First-principles data

1. (001) surface of anatase TiO$_2$, initially clean, following adsorption of 3.1 HBr nm⁻², A = 1.28 nm² per surface cell: r2SCAN+rVV10 (remark: a rebuilt layer, which a real surface needn't reach; from a provisional projection; the starting surface has a lower form) mean H-O ICOHP (added H bonded to 1 O) -9.03 eV, mean H-O bond order ICOBI (added H bonded to 1 O) 0.71